DFT results

formula & space group & case & functional & ratio of the best direction's lattice thermal conductivity to the worst's at 300 K by the Boltzmann equation in r2SCAN+U, with one element's mass changed & mean width of the phonons, as a share of their frequency, at 300 K by the Boltzmann equation in r2SCAN+U, with one element's mass changed [%] & share of the lattice thermal conductivity that is tunnelling between modes at 300 K by the Boltzmann equation in r2SCAN+U, with one element's mass changed [%] & share of the heat-carrying phonons' scattering that is by four-phonon collisions at 300 K by the Boltzmann equation in r2SCAN+U, with one element's mass changed [%] & free path beyond which half of the heat is carried at 300 K by the Boltzmann equation in r2SCAN+U, with one element's mass changed [nm] \\
\hline
RbCoMn2O6 & P-31m, trigonal & temperature: 300, mass of: Rb, mass: 39.1 & Boltzmann equation in r2SCAN+U, with Rb's mass set to 39.1 & 16.43 & 0.70 & 1.00 & 10.0 & 33.8 \\